Simulation summary

1. MgCa8Sr4 (C2/m, monoclinic): r²SCAN ħω_p 2.71 eV, rms Fermi velocity ⟨v_F²⟩^(1/2) 3.44 ×10⁵ m/s, ρ·λ 25.0 ×10⁻¹⁶ Ω m², ħω_p,min 2.57 eV, max. plasma freq. 2.80 eV, best-axis ρλ 22.9 ×10⁻¹⁶ Ω m²
2. AuCuV (P4/nmm, tetragonal): r²SCAN ħω_p 3.99 eV, rms Fermi velocity ⟨v_F²⟩^(1/2) 4.04 ×10⁵ m/s, ρ·λ 14.1 ×10⁻¹⁶ Ω m², ħω_p,min 3.69 eV, max. plasma freq. 4.14 eV, best-axis ρλ 12.7 ×10⁻¹⁶ Ω m²
3. FeMnNiS3 (P21/m, monoclinic): r2SCAN+rVV10 ħω_p 0.31 eV, rms Fermi velocity ⟨v_F²⟩^(1/2) 0.93 ×10⁵ m/s, ρ·λ 551 ×10⁻¹⁶ Ω m², ħω_p,min 0.20 eV, max. plasma freq. 0.45 eV, best-axis ρλ 300 ×10⁻¹⁶ Ω m²
4. La3CBi (Pnma, orthorhombic): r2SCAN+rVV10 ħω_p 0.89 eV, rms Fermi velocity ⟨v_F²⟩^(1/2) 1.77 ×10⁵ m/s, ρ·λ 129 ×10⁻¹⁶ Ω m², ħω_p,min 0.72 eV, max. plasma freq. 1.07 eV, best-axis ρλ 96.3 ×10⁻¹⁶ Ω m²
5. Al8Ga2Cr (C2/m, monoclinic): r²SCAN ħω_p 4.95 eV, rms Fermi velocity ⟨v_F²⟩^(1/2) 6.59 ×10⁵ m/s, ρ·λ 14.5 ×10⁻¹⁶ Ω m², ħω_p,min 4.06 eV, max. plasma freq. 5.82 eV, best-axis ρλ 11.1 ×10⁻¹⁶ Ω m²
6. RhMgP (P-62m, hexagonal): r²SCAN ħω_p 4.30 eV, rms Fermi velocity ⟨v_F²⟩^(1/2) 6.55 ×10⁵ m/s, ρ·λ 20.0 ×10⁻¹⁶ Ω m², ħω_p,min 1.61 eV, max. plasma freq. 7.10 eV, best-axis ρλ 7.67 ×10⁻¹⁶ Ω m²
7. PtCo5Mn6 (Immm, orthorhombic): r²SCAN ħω_p 4.10 eV, rms Fermi velocity ⟨v_F²⟩^(1/2) 3.18 ×10⁵ m/s, ρ·λ 10.4 ×10⁻¹⁶ Ω m², ħω_p,min 4.01 eV, max. plasma freq. 4.19 eV, best-axis ρλ 10.1 ×10⁻¹⁶ Ω m²
8. NiMnSb6 (C2/m, monoclinic): r²SCAN ħω_p 2.99 eV, rms Fermi velocity ⟨v_F²⟩^(1/2) 4.45 ×10⁵ m/s, ρ·λ 26.3 ×10⁻¹⁶ Ω m², ħω_p,min 2.92 eV, max. plasma freq. 3.10 eV, best-axis ρλ 24.9 ×10⁻¹⁶ Ω m²
9. TiCoIrGa (F-43m): r²SCAN ħω_p 3.08 eV, rms Fermi velocity ⟨v_F²⟩^(1/2) 4.00 ×10⁵ m/s, ρ·λ 21.9 ×10⁻¹⁶ Ω m²
10. Pt6Mn2B (Fm-3m, cubic): r²SCAN ħω_p 3.89 eV, rms Fermi velocity ⟨v_F²⟩^(1/2) 4.72 ×10⁵ m/s, ρ·λ 17.4 ×10⁻¹⁶ Ω m², spin polarization of the current 45 %
11. MnIBr4 (C2/c, monoclinic): r2SCAN+U+rVV10 ħω_p 1.08 eV, rms Fermi velocity ⟨v_F²⟩^(1/2) 2.02 ×10⁵ m/s, ρ·λ 92.0 ×10⁻¹⁶ Ω m², ħω_p,min 0.56 eV, max. plasma freq. 1.41 eV, best-axis ρλ 57.5 ×10⁻¹⁶ Ω m²
12. Cu2PtPd3 (Cmmm, orthorhombic): r²SCAN ħω_p 5.25 eV, rms Fermi velocity ⟨v_F²⟩^(1/2) 3.72 ×10⁵ m/s, ρ·λ 8.19 ×10⁻¹⁶ Ω m², ħω_p,min 4.73 eV, max. plasma freq. 5.63 eV, best-axis ρλ 7.85 ×10⁻¹⁶ Ω m²
13. Cr5B6 (Cmmm, orthorhombic): r²SCAN ħω_p 2.52 eV, rms Fermi velocity ⟨v_F²⟩^(1/2) 2.06 ×10⁵ m/s, ρ·λ 17.2 ×10⁻¹⁶ Ω m², ħω_p,min 2.17 eV, max. plasma freq. 2.93 eV, best-axis ρλ 12.8 ×10⁻¹⁶ Ω m²
14. PtPd2Ba8 (C2/m, monoclinic): r²SCAN ħω_p 1.84 eV, rms Fermi velocity ⟨v_F²⟩^(1/2) 3.05 ×10⁵ m/s, ρ·λ 46.8 ×10⁻¹⁶ Ω m², ħω_p,min 1.53 eV, max. plasma freq. 2.22 eV, best-axis ρλ 32.8 ×10⁻¹⁶ Ω m²
15. Sn6Ir4Mg (I-42m, tetragonal): r²SCAN ħω_p 3.04 eV, rms Fermi velocity ⟨v_F²⟩^(1/2) 6.56 ×10⁵ m/s, ρ·λ 36.9 ×10⁻¹⁶ Ω m², ħω_p,min 1.85 eV, max. plasma freq. 3.49 eV, best-axis ρλ 28.7 ×10⁻¹⁶ Ω m²
16. PtLi2P (R3m, rhombohedral): r²SCAN ħω_p 5.92 eV, rms Fermi velocity ⟨v_F²⟩^(1/2) 8.51 ×10⁵ m/s, ρ·λ 12.9 ×10⁻¹⁶ Ω m², ħω_p,min 1.37 eV, max. plasma freq. 7.19 eV, best-axis ρλ 8.83 ×10⁻¹⁶ Ω m²
17. BaSrZn4 (Imm2): r²SCAN ħω_p 3.23 eV, rms Fermi velocity ⟨v_F²⟩^(1/2) 4.38 ×10⁵ m/s, ρ·λ 25.2 ×10⁻¹⁶ Ω m², ħω_p,min 2.99 eV, max. plasma freq. 3.62 eV, best-axis ρλ 21.2 ×10⁻¹⁶ Ω m²
18. TiAgZn (P4/nmm): r²SCAN ħω_p 3.99 eV, rms Fermi velocity ⟨v_F²⟩^(1/2) 5.10 ×10⁵ m/s, ρ·λ 16.4 ×10⁻¹⁶ Ω m², ħω_p,min 2.92 eV, max. plasma freq. 4.43 eV, best-axis ρλ 13.2 ×10⁻¹⁶ Ω m²
19. Ga3In6Zn (P21/c, monoclinic): r²SCAN ħω_p 5.34 eV, rms Fermi velocity ⟨v_F²⟩^(1/2) 8.27 ×10⁵ m/s, ρ·λ 15.3 ×10⁻¹⁶ Ω m², ħω_p,min 5.05 eV, max. plasma freq. 5.72 eV, best-axis ρλ 13.6 ×10⁻¹⁶ Ω m²
20. GdPd2O4 (I41/a): r²SCAN ħω_p 2.50 eV, rms Fermi velocity ⟨v_F²⟩^(1/2) 2.45 ×10⁵ m/s, ρ·λ 25.5 ×10⁻¹⁶ Ω m², ħω_p,min 0.42 eV, max. plasma freq. 3.05 eV, best-axis ρλ 17.4 ×10⁻¹⁶ Ω m²
21. GaZn2Ti2 (Cmmm, orthorhombic): r²SCAN ħω_p 4.50 eV, rms Fermi velocity ⟨v_F²⟩^(1/2) 4.28 ×10⁵ m/s, ρ·λ 10.9 ×10⁻¹⁶ Ω m², ħω_p,min 3.82 eV, max. plasma freq. 5.12 eV, best-axis ρλ 8.29 ×10⁻¹⁶ Ω m²
22. Cu2PdBa (R3m, rhombohedral): r²SCAN ħω_p 4.82 eV, rms Fermi velocity ⟨v_F²⟩^(1/2) 6.68 ×10⁵ m/s, ρ·λ 15.0 ×10⁻¹⁶ Ω m², ħω_p,min 3.11 eV, max. plasma freq. 5.48 eV, best-axis ρλ 12.0 ×10⁻¹⁶ Ω m²
23. BaIrGeBi (P4/nmm, tetragonal): r2SCAN+rVV10 ħω_p 5.21 eV, rms Fermi velocity ⟨v_F²⟩^(1/2) 9.36 ×10⁵ m/s, ρ·λ 22.2 ×10⁻¹⁶ Ω m², ħω_p,min 0.68 eV, max. plasma freq. 6.36 eV, best-axis ρλ 15.1 ×10⁻¹⁶ Ω m²
24. Sc2MnRu3 (P63/mmc): r²SCAN ħω_p 2.75 eV, rms Fermi velocity ⟨v_F²⟩^(1/2) 2.25 ×10⁵ m/s, ρ·λ 15.9 ×10⁻¹⁶ Ω m², ħω_p,min 2.59 eV, max. plasma freq. 2.83 eV, best-axis ρλ 15.6 ×10⁻¹⁶ Ω m²